MEAM (force field) predicts that A15 PtV$_{3}$ (space group Pm$\bar{3}$n, cubic) (-1.5% uniaxial deformation along [110]) has a lowest zone-center optical phonon frequency (negative if imaginary) of 102.7 cm-1.
rVV10 predicts that trigonal VMoS$_{3}$Te (space group P3m1, trigonal) has an E$_{form}$ of -0.76 eV/atom.
PET-OMat-S (machine-learned potential) predicts that L12 Ir$_{3}$Hf (+2.25% [001]/[110] shear strain) has a lowest zone-center optical phonon frequency (negative if imaginary) of 117.3 cm-1.
GGA-PBEsol predicts that cubic MgCo (space group Pm$\bar{3}$m, cubic) has a net magnetic moment μ of 0.33 μ_B/atom.
r²SCAN predicts that triclinic zinc orthovanadate (Zn$_{3}$V$_{2}$O$_{8}$) (space group P$\bar{1}$, triclinic) has a conduction-band effective mass of 2.63 m₀.
optPBE-vdW gives monoclinic Fe$_{3}$LiNa$_{2}$O$_{6}$ (space group C2/m, monoclinic) an E$_{form}$ of -1.58 eV/atom.
HISS gives tetragonal AlHfC$_{2}$ (space group P4/mmm, tetragonal) (+1.2% uniaxial deformation along [001]) a lowest zone-center optical phonon frequency (negative if imaginary) of 190.8 cm-1.
r²SCAN gives orthorhombic Al$_{7}$Cu (space group Fmmm, orthorhombic) a dimensionless electron–phonon coupling λ$_{el}$-ph of 0.416 and a mean free path of electrons at 300 K of 16.05 nm.
r²SCAN gives orthorhombic Sn$_{4}$SrSe$_{5}$ (space group Immm, orthorhombic) a conduction-band effective mass of 0.15 m₀.
rVV10 gives monoclinic InBr$_{2}$Cl (space group C2, monoclinic) an E$_{form}$ of -1.16 eV/atom.
rVV10 predicts that monoclinic Bi$_{3}$ScSe$_{4}$Te$_{2}$ (space group Cm, monoclinic) has a conduction-band effective mass of 0.25 m₀.
HSE predicts that SnGe5C2 (space group Cmm2) (at 6 GPa) (remark: doubtful: the cell's symmetry or starting geometry may have kept it from a lower structure) has a mean atomic volume of 16.9 Å³ per atom.
GGA-PBEsol gives orthorhombic Pb$_{5}$Si$_{3}$ (space group Amm2, orthorhombic) an E$_{form}$ of 0.40 eV/atom.
HSE gives monoclinic Ga$_{3}$GdO$_{6}$ (space group C2/m, monoclinic) an E$_{form}$ of -2.28 eV/atom.
GGA-PBEsol gives tetragonal Al$_{4}$PN$_{2}$Sb (space group P$\bar{4}$m2, tetragonal) a C$_{33}$ of 134.0 GPa, a C$_{44}$ of 43.31 GPa, a Poisson's ratio from the Hill-averaged bulk and shear moduli of 0.340, a longitudinal acoustic velocity (polycrystalline average) of 6.570 km/s, a transverse sound velocity v$_{t}$ of the polycrystalline aggregate of 3.235 km/s and a θ$_{D}$ from elastic constants of 428.4 K.
HLE17 predicts that tetragonal NiPtCo$_{2}$Fe$_{2}$ (space group P4/mmm, tetragonal) has a mean density of states in a window of roughly ±0.2 eV centred on E$_{F}$ of 0.731 states/eV per atom, a degree of spin polarisation around E$_{F}$ of -72.16 % and a largest local spin magnetic moment μ$_{spin}$ of 2.950 μB.